- HF/a-Al2O3 (coverage 5.4 nm⁻², clean starting surface), removal of one surface atom as AlF3(g), surface area of 1.11 nm² per cell: RPBE//r²SCAN+rVV10 (remark: not checked against measurements; a rebuilt layer, which a real surface needn't reach; an upper bound; one patch of a glass that a learned potential made; the slab may be too thin) E_removal (easiest site found, any ligands from the surface) 3.37 eV
- Cu(111) slab, initially bare, with Cl surface coverage of 4.6 atoms per square nanometre, removal of one surface atom as Cu(g), surface area of 0.66 nm² per cell: RPBE//r²SCAN+rVV10 (remark: not checked against measurements; an upper bound) E_removal (easiest site found, any ligands from the surface) 3.25 eV
- Si(100)-(2×1), with one H on each dimer atom, after adsorbing 2.5 HCl per nm², removal of one surface atom as SiCl2(g), 1.18 nm² cell: rev-vdW-DF2//r²SCAN+rVV10 (remark: not checked against measurements; a rebuilt layer, which a real surface needn't reach; an upper bound) E_removal (easiest site found, any ligands from the surface) 1.80 eV
- initially bare MgO(100), after replacing 0.7 O per nm² by 2 Cl each, removal of one surface atom as MgCl2(g), 1.41 nm² cell: RPBE//r²SCAN+rVV10 (remark: not checked against measurements; an upper bound) E_removal (easiest site found, any ligands from the surface) 4.18 eV
- HCl/Ge(100) at a coverage of 6.3 HCl per nm², starting from the clean p(2×2) buckled-dimer surface, removal of one surface atom as GeHCl2(g), surface area of 1.28 nm² per cell: r²SCAN+rVV10 (remark: not checked against measurements; a rebuilt layer, which a real surface needn't reach; an upper bound) E_removal (easiest site found, any ligands from the surface) 2.57 eV
- Au(100) slab, initially bare, with Br surface coverage of 3.0 atoms per square nanometre, removal of one surface atom as AuBr(g), surface area of 1.34 nm² per cell: r²SCAN+rVV10 (remark: not checked against measurements; an upper bound) E_removal (easiest site found, any ligands from the surface) 3.96 eV
- Pt(111) slab, initially bare, with I surface coverage of 11.2 atoms per square nanometre, removal of one surface atom as PtI3(g), surface area of 0.80 nm² per cell: rev-vdW-DF2//r²SCAN+rVV10 (remark: not checked against measurements; a rebuilt layer, which a real surface needn't reach; an upper bound) E_removal (easiest site found, any ligands from the surface) 2.45 eV
- initially bare Al(100), after adsorbing 6.3 Cl per nm², removal of one surface atom as AlCl2(g), 1.27 nm² cell: r²SCAN+rVV10 (remark: not checked against measurements; a rebuilt layer, which a real surface needn't reach; an upper bound) E_removal (easiest site found, any ligands from the surface) 2.54 eV